Computed values

compound, space group, theory, formation energy [eV atom⁻¹]
Pt2S2SeTe, Pm, optB88-vdW, -0.43
Ga2AlN2P, Imm2, PET-MAD-S 1.6 (machine-learned potential), -0.63
Ni8SnGe, C2/m, r²SCAN, 0.07
Mo3Rh2Pt intermetallic, P3m1, r²SCAN, -0.01